Computed values

## cubic PdAl (space group P2<sub>1</sub>3)
r2SCAN + defect scattering theory results
remark: not checked against measurements
residual resistivity per at.% of excess Pd (dilute limit, with Pd on Al's site as the compensating defect): 42.4 μΩ cm
residual resistivity per at.% of excess Al (dilute limit, with Al on Pd's site as the compensating defect): 15.0 μΩ cm